Simulation summary

When the Ti–O complex (Ti_{Zr}–O_{i}) in monoclinic zirconium oxide (P21/c) (in its lowest form at each charge) is calculated with HSE (remark: not checked against measurements), the (0/-2) charge transition level above the VBM at -1.5% hydrostatic volume change is 2.353 eV, the (0/-2) charge transition level above the VBM at +1.5% hydrostatic volume change is 2.443 eV, the ε(0/-2) − E_VBM at -2% biaxial (001) strain is 2.511 eV, the ε(0/-2) − E_VBM at +2% biaxial (001) strain is 2.378 eV, the ε(0/-2) − E_VBM under [100] uniaxial stress at -1% strain is 2.366 eV and the ε(0/-2) − E_VBM under [100] uniaxial stress at +1% strain is 2.426 eV.
When the N–S complex (NO–SO) in beta-gallia (C2/m) (in its lowest form at each charge) is calculated with HSE (remark: its two charges lie on unlike sites or axes; not checked against measurements), the (+1/-1) charge transition level above the VBM at -1.5% hydrostatic volume change is 2.965 eV, the (+1/-1) charge transition level above the VBM at +1.5% hydrostatic volume change is 2.936 eV, the ε(+1/-1) − E_VBM at -2% biaxial (001) strain is 2.803 eV, the ε(+1/-1) − E_VBM at +2% biaxial (001) strain is 3.019 eV, the ε(+1/-1) − E_VBM under [100] uniaxial stress at -1% strain is 2.907 eV and the ε(+1/-1) − E_VBM under [100] uniaxial stress at +1% strain is 2.987 eV.